Computed values

Q: What does r²SCAN give for LaTi7Ta8C16 (P-1)?
A: The crystallographic density D_x is 9.78 g/cc, the energy relative to competing phases is 142 meV atom⁻¹, the cohesive energy per atom is 7.66 eV atom⁻¹ and the DOS(E_F) is 0.30 per eV per atom.

Q: What does r²SCAN give for KNaMg3O4 (P-1)?
A: The crystallographic density D_x is 2.71 g/cc, the energy relative to competing phases is 68 meV atom⁻¹ and the cohesive energy per atom is 4.39 eV atom⁻¹.

Task: estimate the r²SCAN result for MgHf4N5 (C2/m).
Answer: theoretical band gap 0.00 eV

Q: What does the study of adsorption in HSE06 (starting from r²SCAN's structures) give for the (130) face of Ti₃SnO (titanium tin oxide) (Cmcm)?
A: The HSE06 adsorption energy of H is -1.34 eV.

Task: estimate the r²SCAN result for In₂Te (indium telluride) (P3̄m1).
Answer: crystallographic density D_x 6.35 g/cc, cohesive energy per atom 2.64 eV atom⁻¹ and DOS(E_F) 0.29 per eV per atom
When In2Te (phase not stated) is measured, the density is 6.47 g/cm³.

Task: estimate the HSEsol result for PbMg₇Ga₁₆Te₁₆Se₁₆ (C2).
Answer: theoretical band gap 2.17 eV

Q: What does r²SCAN+D4 give for Pt₂Bi₃Te (platinum bismuth telluride) (P3̄m1)?
A: The ΔE_f is -0.30 eV atom⁻¹.

Task: estimate the the study of adsorption in HSE06 (starting from r²SCAN's structures) result for the (201) face of W₃B₂ (tungsten boride) (P4/mbm).
Answer: HSE06 adsorption energy of H -0.782 eV